We ran DFT (LDA) on the (0 0 1) facet of germanium dioxide (space group C2/m) (10.5 Å thick layer) (remark: doubtful: it includes the strain energy of another functional's geometry) and found that its surface energy is 0.85 J/m².
We ran DFT-r2SCAN on the (11-20) facet of cesium actinium sulfide (CsAcS2) (space group R-3m) (11.1 Å thick layer) and found that its surface energy is 0.63 J/m².
When the (1 0 0) facet of LaFeCN (space group P4/nmm) (5.4 Å thick layer) is calculated with DFT-PBEsol, the surface energy is 1.99 J/m².
When the (11-20) facet of scandium silver germanide (ScAgGe) (space group P-6m2) (8.6 Å thick layer) is calculated with DFT-r2SCAN, the surface energy is 1.32 J/m².
When the (1 0 0) facet of BaHgAsF (space group P4/nmm) (6.7 Å thick layer) is calculated with SevenNet-0 (machine-learned potential), the surface energy is 0.34 J/m².
We ran DFT-r2SCAN on the (11-20) surface of GdCuO2 (space group R-3m) (7.2 Å film) and found that its surface energy is 0.99 J/m².
We ran DFT-HSE06 on the (010) surface of CuNbO3 (space group P-1) (4.5 Å film) (remark: doubtful: it includes the strain energy of another functional's geometry) and found that its surface energy is 0.47 J/m².
When the (1 0 0) facet of Sc-Pt-Al compound Sc3Pt2Al (space group Immm) (7.1 Å thick layer) is calculated with r2SCAN+SOC (remark: doubtful: it includes the strain energy of another functional's geometry), the surface energy is 1.48 J/m².
When the (1 0 0) facet of Li2AcBS4 (space group I-42m) (6.3 Å thick layer) is calculated with r2SCAN+D3(BJ)-ATM, the surface energy is 0.92 J/m².
We ran r2SCAN+SOC on the (1 1 0) facet of Mg-Hf-Cu-Zn compound MgHfCuZn (space group F-43m) (6.7 Å thick layer) (remark: doubtful: it includes the strain energy of another functional's geometry) and found that its surface energy is 1.62 J/m².
We ran DFT-r2SCAN on the (0 1 0) facet of lanthanum gold silicide (La3Au2Si4) (space group C2/m) (6.4 Å thick layer) and found that its surface energy is 1.23 J/m².
We ran HISS on the (11-20) facet of Sr-Mg-Rh compound SrMg2Rh (space group R3m) (6.9 Å thick layer) (remark: doubtful: it includes the strain energy of another functional's geometry) and found that its surface energy is 0.75 J/m².
We ran DFT-HSE06 on the (0 1 0) facet of Sc4BBrCl4 (space group C2/m) (5.3 Å thick layer) (remark: doubtful: it includes the strain energy of another functional's geometry) and found that its surface energy is 0.96 J/m².
We ran DFT-r2SCAN on the (311) surface of Mn3Ge (space group Pm-3m) (4.3 Å film) (remark: doubtful: this method may have relaxed the cell to another structure than the given one) and found that its surface energy is 1.36 J/m².
We ran r2SCAN+SOC on the (11-20) facet of lanthanum phosphide (La3P2) (space group R-3m) (6.2 Å thick layer) (remark: doubtful: it includes the strain energy of another functional's geometry) and found that its surface energy is 1.00 J/m².
We ran r2SCAN+SOC on the (0 1 0) facet of Sc2Ge2Se5 (space group Cm) (8.2 Å thick layer) (remark: doubtful: it includes the strain energy of another functional's geometry) and found that its surface energy is 0.31 J/m².